DFT results

| Compound | Space group | Method | Remark | Formation energy referenced to the P4mm phases of BaPbTi<sub>2</sub>O<sub>6</sub> and BaCaTi<sub>2</sub>O<sub>6</sub> [meV/atom] |
|---|---|---|---|---|
| Ti<sub>4</sub>PbCaBa<sub>2</sub>O<sub>12</sub> | I4mm, tetragonal | r²SCANh | doubtful: it includes the strain energy of another functional's geometry | 1.959 |